Computed values

Task: estimate the transition-state theory on optB88-vdW//r²SCAN+rVV10 result for the reaction Ru(tmm)(CO)3 → Ru(tmm)(CO)2* + CO (Ru(tmm)(CO)3 = tricarbonyl(trimethylenemethane)ruthenium) at a full inhibitor layer of 2,2,6,6-tetramethyl-3,5-heptanedione (enol) (bound by Hthd + OH* → C11H19O2* + H2O; 1.4 per nm²) on amorphous SiO$_2$ film surface with an areal OH density of 4.1/nm² (1.45 nm² cell, gas at 10 Pa) (remark: not checked against measurements; an unconfirmed saddle; one patch of a glass that a learned potential made; the reference layer relaxed to a lower form; the separated products may be too high; the slab has a lower form; with estimated vibrations).
Answer: log10 of the net rate per site in s⁻¹, ignoring competing reactions (150 °C) -19.2, log10 of the net rate per site in s⁻¹, ignoring competing reactions (250 °C) -15.8 and log10 of the net rate per site in s⁻¹, ignoring competing reactions (350 °C) -13.6